Computed values

amorphous InGaZnO₄ cooled from the melt at 270 K/ps, Zn atom (bonded to 4 O; 3.51 Å from the defect) at interstitial H (charge -1; as H on metal; nearest metals Zn at 1.7 Å, In at 1.9 Å, Ga at 2.9 Å, In at 3.1 Å and Ga at 3.5 Å) by r²SCAN (remark: such values missed their lab check; a learned potential made the glass; usually not the lowest form at this charge; includes a lasting rearrangement of the glass) => ⁶⁷Zn quadrupole coupling constant (C_Q) 19.0 MHz, η (EFG) 0.40